Crystal  Symmetry  System  Theory  Remark  Result
In3GaP3Sb  Amm2  -  HSE06 hybrid DFT  without LO-TO splitting  highest-frequency Γ mode without LO–TO splitting 328 cm⁻¹
cubic Laves phase erbium dialuminide  -  +2.4% biaxial strain in the (001) plane, other dimensions held  DFT (PBEsol)  doubtful  density of states within about 0.2 eV of the Fermi energy 2.501 states/eV per atom; spin polarisation of the electronic states near the Fermi level -76.30 %; strain-induced change in total energy 9.499 meV atom⁻¹
Ba4Al  I4/m  -  PET-OMAD-S (machine-learned potential)  -  G_Hill 7.20 GPa; Young's modulus (Voigt–Reuss–Hill average) 17.30 GPa; single-crystal elastic constant C11 14.26 GPa; single-crystal elastic constant C12 6.29 GPa; single-crystal elastic constant C13 5.27 GPa; single-crystal elastic constant C33 27.18 GPa
TaTi3C4  Pm-3m  on the lattice of Hf3TaC4  r2SCAN meta-GGA  -  theoretical electronic band gap 0.00 eV
SrPt2SiGe  I4mm  -  MACE-MPA-0 (machine-learned potential)  -  volume 19.5 Å³/atom
PtAuS2  P2/m  -  r2SCAN meta-GGA  -  ΔEf -0.28 eV/atom
Al2SnO5  Pnnm  -  SCAN  -  conduction-band effective mass 0.39 m₀
Dy2PrFe3Ga  Cmcm  -  DFT (PBE)  -  volume 20.0 Å³/atom
Pb3Zn2Te5  Cm  -  DFT (PBEsol)  -  volume 31.9 Å³/atom
Ba2Ag4CuGe3  P-4m2  +1% biaxial strain in the (001) plane  PET-OMAD-S (machine-learned potential)  -  strain-induced change in total energy 0.718 meV atom⁻¹; average in-plane normal stress (+ tensile, − compressive) 0.521 GPa
MgPd5Sn  P4/mmm  -  DFT (PBEsol)  -  ΔEf -0.45 eV/atom
CaAl2Te4  I422  +3% biaxial strain in the (110) plane, other dimensions held  LMBJ  -  conduction-band effective mass 0.35 m₀